fragmentation of surface-bound MoO(NH₃)Cl₄ into surface-bound MoOCl₄ and NH₃ on the (001) face of beta-Mo₂N terminated by molybdenum and nitrogen | harmonic transition-state theory on RPBE//rev-vdW-DF2 (remark: only an estimate, as no saddle converged; further bonds break past the saddle) | log10 of the forward rate constant in s⁻¹ (200 °C): 12.1 | log10 of the forward rate constant in s⁻¹ (300 °C): 12.6 | log10 of the forward rate constant in s⁻¹ (400 °C): 13.0
BCl₃ adsorbed on H-terminated Si(111), with one H on each top Si atom, molecular adsorption, coverage 0.87 nm⁻² | r2SCAN+rVV10 (remark: not checked against measurements) | adsorption energy (negative if bound): -0.24 eV
gaseous Ru(allyl)(CO)⁺, cation of: (allyl)(carbonyl)ruthenium | ωB97M-V//ωB97X-D3(BJ) | ground-state spin multiplicity: 1
β-Si₃N₄(0001), surface coverage 6.0 NH₂ nm⁻² and 6.0 NH nm⁻², reaction N-H* + N-SiH2Cl* → (N)2SiH2* + HCl (later ligand exchange; following N-H* + SiH2Cl2 → N-SiH2Cl* + HCl; the grafted Si is bonded to one NH of the surface), surface supercell of 1.50 nm² | transition-state theory on r2SCAN+rVV10 (remark: this method missed its lab check on barriers; may be largely strain; the products lie above the transition state) | log10 of the rate constant of crossing the barrier in s⁻¹ (100 °C): -12.0 | log10 of the rate constant of crossing the barrier in s⁻¹ (200 °C): -6.9 | log10 of the rate constant of crossing the barrier in s⁻¹ (300 °C): -3.7 | log10 of the rate constant of crossing the barrier in s⁻¹ (400 °C): -1.4
W(001)/o-Hf₀.₅Zr₀.₅O₂/W(001) capacitor with an excess of 6.0 O/nm², O atom (bonded to 2 W at 2.03 to 2.17 Å and 2 Zr at 2.13 to 2.20 Å; 2.4 Å from the defect's centre; 1.5 Å outside the electrode's outer plane that the polarization points towards) at interstitial H (0.4 Å outside the electrode's outer plane that the polarization points towards) in a stack | PBEsol ΔSCF on r2SCAN geometries (remark: atoms' shifts narrowly missed their lab check; one small model of the interface; the stack has a lower, rebuilt form) | core-level O 1s binding-energy shift (relative to the same atom without the defect): -0.15 eV | initial-state part of the O 1s shift (relative to the same atom without the defect): -0.15 eV | final-state (screening) part of the O 1s shift (relative to the same atom without the defect): 0.00 eV
OZn, interstitial Pd atom (Pdᵢ), growth conditions chosen to minimise the dopant's formation energy, Pd chemical potential 0 eV referenced to the element | r2SCAN with HSE06 band edges (remark: a lower state may be missing; an unsure finite-size correction; not checked against measurements) | formation energy with Fermi level at valence band top (charge +3): 1.15 eV
hexagonal wurtzite GaN, (0001)-oriented film at +3% biaxial strain, lowest unconstrained polarization-switching path found for 48 formula units | HSE06 on r2SCAN+rVV10 geometries | theoretical band gap (at the transition state): 2.75 eV
V_O point defect at the 180° DW on (010) in o-Hf₀.₅Zr₀.₅O₂ (Pca2_1), with tetragonal displacements continuing across the wall and no slip of the polar layers, alternating cation planes normal to c, charge state +1, 3-fold coordinated oxygen site at (0.25, 0.75, 0.25) in reduced coordinates of the nonpolar parent, 53 Å² of wall per defect, wall motion keeping oxygen in its tetrahedral cation cage | LDA on r2SCAN+rVV10 geometries (remark: not checked against measurements) | barrier for the same area of wall without the defect: 0.079 eV
clean Mo(110), C atom (in C4H10Ga; bonded to 3 H and C; C-C 1.53 Å) of reacted GaEt3 (split into C4H10Ga (on Mo) and C2H5 (on Mo)), coverage 0.89 × 10¹⁴ cm⁻² | r2SCAN on r2SCAN+rVV10 geometries (remark: other products may be lower; a charge-transfer final state, so the main line may lie higher) | Bader charge of C (with the core hole, counting its charge): -1.08 e | adsorbate's gain of Bader electrons with the core hole (which overstates the charge transfer): 0.62
one Nb atom on unsupported monolayer h-BN with a di-vacancy defect | r2SCAN+rVV10 (remark: not checked against measurements; leaving the opening costs more) | barrier to pass through the sheet from where it lands: 1.07 eV
gas-phase abstraction Ru(cymene)(tmm) + OH → Ru(cyclo[C(CH(CH2)(CH3))CHCHC(CH3)CHCH])(tmm) + H2O, cymene: p-cymene, tmm: trimethylenemethane | r2SCAN-D4//ωB97X-D3(BJ) (remark: the same calculation in ωB97M-V missed its lab check on activation energies) | activation enthalpy at 298 K (from separated reactants, doublet path): -29.5 kJ/mol
amorphous In-Zn oxide (In:Zn = 1:3), In atom (neighbours O at 2.05, 2.09, 2.13, 2.31 and 2.45 Å; nearest metal Zn at 2.96 Å; 5.03 Å from the defect) at an O vacancy (charge +1; the missing O was bonded to 2 In and 2 Zn; nearest metals In at 1.8 Å, Zn at 2.3 Å, In at 2.6 Å, Zn at 3.2 Å and Zn at 3.3 Å) | HSE06 on r2SCAN geometries (remark: not checked against measurements; a learned potential made the glass; it may ionize in a larger cell; this method's Ga and In couplings were 30 to 70% too small in two measured radicals; the isotropic part lacks core polarization; this form is never the stable one in HSE06) | isotropic ¹¹⁵In hyperfine coupling: 60.5 MHz | principal ¹¹⁵In hyperfine value (smallest in size): 58.9 MHz | principal ¹¹⁵In hyperfine value (middle in size): 59.3 MHz | principal ¹¹⁵In hyperfine value (largest in size): 63.2 MHz
cyclo[CH(CH(CH3)2)CH2CH2CH(CH3)CH2CH2] adsorbed on Ru(10-15) | rev-vdW-DF2 | shortest bond from adsorbate C to surface Ru: 2.54 Å | shortest bond from adsorbate H to surface Ru: 2.01 Å | longest C-C bond length within the adsorbate: 1.55 Å | C-H bond length within the adsorbate: 1.14 Å
RuAl [Pm-3m], Ti on Al's site at the antiphase boundary on (112), with a shift of 1/2[11-1], after sliding sideways from the ideal structure | r²SCAN | Bader charge of Ti (on the site nearest the fault plane): 1.34 e | distance from Ti to its nearest atom (on the site nearest the fault plane): 2.501 Å | Bader charge of Ti (far from the fault): 1.50 e | distance from Ti to its nearest atom (far from the fault): 2.603 Å | relaxation volume (far from the fault): 2.4 Å³
clean Co(0001), ordered monolayer of the phosphonic acid C8H19O3P (R-PO(OH)2 → RPO3* + H2, R = octyl), packing density 4.76 molecules/nm², 1 per supercell | rev-vdW-DF2 (remark: this kind of calculation missed its lab check; such tilts were far too large) | tilt of the tails from the surface normal: 38 degrees
model 2 of the a-SiO₂/a-InGaZnO₄ interface with a nearby oxygen vacancy, a-InGaZnO₄ side of interface 1, d = 2.3 Å | HISS (remark: one site in one model; one charge is only metastable; the glass itself may hold the carrier; the defect moves or rebonds away from this site; includes a wider rearrangement of the stack; an unsure charge correction; a lower structure may be missing; the same calculation in HSE06 missed its lab check) | transition level above valence band of amorphous InGaZnO4 (+2/0): 3.95 eV